Simulation summary

the gas-phase dissociative electron attachment e⁻ + Fe(CO)4(CNMe) → Fe(CO)3(CNMe)⁻ + CO, CNMe: methyl isocyanide by B2GP-PLYP-D3(BJ)//ωB97X-D3(BJ) (remark: not checked against measurements; the double hybrid and the other functionals disagree; spin-contaminated) -> thermochemical threshold Eth(0 K) 2.19 eV
gas-phase dissociative electron attachment e⁻ + SnMe3(OSiMe3) → SnMe3 + OSiMe3⁻ by PBE0-D3(BJ)//ωB97X-D3(BJ) (remark: not checked against measurements) -> thermochemical threshold Eth(0 K) 1.43 eV
the gas-phase dissociative ionization e⁻ + WF2(OH) → WF(OH) + F⁺ + 2 e⁻ by CCSD(T)//ωB97X-D3(BJ) (remark: not checked against measurements; a ground state's spin is unsure) -> thermochemical threshold Eth(0 K) 22.59 eV
diamond cubic silicon, substitutional Al complexed with C in an interstitial position, charge 0, spin 1/2, about C2v symmetry, nucleus: Al with 1 C at 1.88 Å and 2 Si at 2.35 Å, part of the defect, 1.88 Å from the atom with the most spin by DD-PBE0 on HSE06 geometries (remark: the isotropic part lacks core polarization) -> ²⁷Al Fermi contact coupling A_iso -31.2 MHz, ²⁷Al anisotropic hyperfine constant b (A∥ = a + 2b) 0.79 MHz
substrate-free 1L-MoSi2N4 with one adsorbed O atom by rev-vdW-DF2 (remark: not checked against measurements) -> formation energy of the neutral defect relative to gas-phase O2 0.58 eV
Zr-substituted perovskite SrTiO3 (1 Zr on Ti sites per 4 formula units), (001) film at +1% biaxial strain, space group P1 by r2SCAN+rVV10 (remark: not checked against measurements; for one orientation of the dopants) -> O-projected weight of the valence band edge 0.97, Ti character of the CBM 0.87, O character of the CBM 0.10
aqueous cleavage of the Si-Si bond of SiH-Si across the dimer of a nine-atom cage cut from Si(100) and capped with H (a cluster model of silicon) by F⁻, 3 further explicit waters, etchant at 1 mol/L, associative path by B3LYP-D4/C-PCM (remark: this method missed its lab check) -> ΔG at 25 °C from the lower to the upper of the two points defining the ωB97M-V barrier 100.9 kJ/mol
F in place of one Si atom 0.6 Å below the Co/Si-terminated CoSi(100) surface, F relaxes off the site by RPBE on rescaled rev-vdW-DF2 geometries (remark: the same calculation in rev-vdW-DF2 missed its lab check on pure metals; the clean slab may be magnetic; metastable, as the impurity lies lower away from the site) -> E_sub (F from HF(g) − ½H2(g), Si to Si(s)) 2.09 eV
Ga-doped polar orthorhombic ZrO2 (Pca2₁) with Ga on 6.25% of cation sites and charge-compensating vacancies on 1.56% of O sites, (111) film at 0% biaxial strain, one quasi-random Zr30Ga2O63 cell, single domain, axis 1 the long one and 3 along the polarization as counted from fluorite by r2SCAN+rVV10 (remark: not checked against measurements) -> piezoelectric coefficient e33 -1.41 C m⁻², piezoelectric coefficient e31 -1.30 C m⁻², piezoelectric coefficient e32 -2.02 C m⁻², piezoelectric coefficient e15 -0.20 C m⁻², piezoelectric coefficient e24 0.99 C m⁻²
CuAl [C2/m, monoclinic], (110) surface, outer planes as cut: Al/Al/Cu/Al at depths of 0.0/0.5/0.9/1.3 Å, axes: 12.1 × 4.1 × 6.9 Å by RPBE//rev-vdW-DF2 (remark: not checked against measurements) -> surface energy σ (at mid-range chemical potentials) 1.31 J m-2
CuAl2 [I4/mcm], free-standing 3.11 nm thick (110) film, 29 atomic layers, both faces Al-terminated and cut 1.35 Å above the next Al layer by RPBE on rescaled r2SCAN geometries (remark: this method missed its lab check on elements' work functions) -> workfunction ϕ 4.33 eV
amorphous In2O3, O atom (bonded to 3 In; 3.75 Å from the defect) at an O vacancy (charge 0; the missing O was bonded to 4 In; nearest metals In at 1.8 Å, In at 2.2 Å, In at 2.9 Å, In at 3.0 Å and In at 3.1 Å) by LAK on r2SCAN geometries (remark: such values missed their lab check; a learned potential made the glass; it may ionize in a larger cell; includes a lasting rearrangement of the glass) -> NQCC C_Q for ¹⁷O 4.55 MHz
gas-phase dissociative ionization e⁻ + GeCl2(NHMe2) → GeCl(NHMe2)⁺ + Cl + 2 e⁻ by r2SCAN-D4//ωB97X-D3(BJ) (remark: not checked against measurements) -> thermochemical threshold Eth(0 K) 10.32 eV
bare NiAl(110), surface Ni atom (bonded to H, 6 Al and 4 Ni, and to Si of the adsorbate; level with the adsorbate-free surface's top heavy atom) beside reacted SiH3Cl (split into SiH3 (on Ni) and Cl (on Al and Ni)), coverage 1.08 per nm² by r2SCAN on r2SCAN+rVV10 geometries (remark: other products may be lower) -> ground-state q_Bader(Ni) -1.24 e, q_Bader(Ni) with the core hole (hole charge included) -0.49 e
4H-silicon carbide, N in an interstitial position, 4H polytype, neutral, 1 unpaired electron, 1e20 defects/cm³ by HSE06 (partly with r2SCAN force constants) + T-matrix and Boltzmann transport (remark: the same calculation in r2SCAN missed its lab check; leaves out scattering by the defect's spin or reorientation; from a small supercell, whose images affect the defect strongly) -> in-plane (⊥ c) lattice thermal conductivity at 300 K 255 W m-1 K-1, κL ∥ c at 300 K 214 W m-1 K-1
bare (0001)-oriented ruthenium surface, C atom (bonded to H and 2 C, and to 2 Ru of the surface; one of 2 alike) of intact adsorbed RuCp2, coverage 0.99 per nm² by r2SCAN ΔSCF on r2SCAN+rVV10 geometries (remark: its lab check passed, but had no case like this; partly dissociated, with a bond stretched by over 18%; at best metastable, as a reacted form is lower) -> binding energy Eb of the carbon 1s level with respect to the Fermi energy after calibration to one experimental line 284.57 eV
amorphous gallium-zinc oxide (1:5 Ga:Zn), O atom (neighbours Ga at 1.82 Å (which has 3 O), Zn at 1.91 Å (4 O), Zn at 1.92 Å (4 O); 2.76 Å from the defect) at an O vacancy (charge +1; the missing O was bonded to 2 Ga and 1 Zn; nearest metals Ga at 1.8 Å, Ga at 2.0 Å, Zn at 2.6 Å, Zn at 3.0 Å and Zn at 3.4 Å) by HSE06 on r2SCAN geometries (remark: a learned potential made the glass; this form is never the stable one in HSE06) -> local s spin magnetization inside the PAW sphere 0.007 electrons, l = 1 projected spin population in the atom's PAW augmentation sphere 0.068 electrons
amorphous InGaZnO4, Ga atom (bonded to 4 O; 2.33 Å from the defect) at interstitial H (charge -1; as a hydroxyl; nearest metals Ga at 2.3 Å, In at 2.4 Å, Ga at 2.4 Å, Ga at 2.6 Å and In at 3.0 Å) by HSE06 on r2SCAN geometries (remark: such values missed their lab check; a learned potential made the glass; metals trap two of the electrons, and in HSE06 such forms are almost never as stable as charge +1; includes a lasting rearrangement of the glass; the sign means little, as η is near 1) -> ⁷¹Ga quadrupole coupling C_Q (eQV_zz/h) 26.7 MHz
gaseous C3F5O (SMILES FC(F)(F)[C]1OC1(F)F) by ωB97M-V//ωB97X-D3(BJ) (remark: not checked against measurements) -> adiabatic electron affinity 2.67 eV
gas-phase dissociative ionization e⁻ + TiMeF → TiF⁺ + CH3 + 2 e⁻ by B2GP-PLYP-D3(BJ)//ωB97X-D3(BJ) (remark: not checked against measurements) -> thermochemical threshold Eth(0 K) 9.60 eV
GaN (P63mc) with Ge on 6.25% of the N sites (2.7×10²¹ cm⁻³), periodic array of neutral dopants, at the undoped r2SCAN lattice, no spin-orbit coupling by TASK on r2SCAN geometries (remark: not checked against measurements; the valence band edge is ill-defined) -> theoretical mean energy of the lowest minority-spin impurity band in the gap (above the valence band edge) 0.35 eV, theoretical bottom of the lowest minority-spin impurity band in the gap (above the valence band edge) -0.27 eV, theoretical top of the lowest minority-spin impurity band in the gap (above the valence band edge) 0.77 eV, filling of the lowest minority-spin dopant-induced band in the energy gap 100 %, share on Ge of the lowest minority-spin impurity band in the gap 30 %, lowest minority-spin in-gap IB weight on Ge's neighbors 31 %
one He atom on free-standing graphene with a divacancy whose 4 rim atoms are replaced by O, in its physisorption well by r2SCAN+rVV10 -> total magnetic moment μ_tot (spin contribution) 0.00 μ_B
pristine (100) surface of TiN, reaction TiCl4 → TiCl3* + Cl* at a full inhibitor layer of bis(dimethylamino)dimethylsilane (bound by SiMe2(NMe2)2 → SiC4H12N* + C2H6N*; 1.1 per nm²), less one molecule per cell,, 1.78 nm² cell, gas at 10 Pa by transition-state theory on r2SCAN+rVV10 (remark: not checked against measurements; its electronic state is in doubt; the product can fall back, so it assumes a further step that takes 1 s; with estimated vibrations) -> log10(net TOF / s⁻¹) at 150 °C, without competing reactions -10.5, log10(net TOF / s⁻¹) at 250 °C, without competing reactions -8.3, log10(net TOF / s⁻¹) at 350 °C, without competing reactions -6.8
TiSi2 [Fddd], He trapped at a vacancy of Si, He next to 1 Ti by r2SCAN (remark: rough, from a coarse k-mesh) -> relaxation volume 3.1 Å³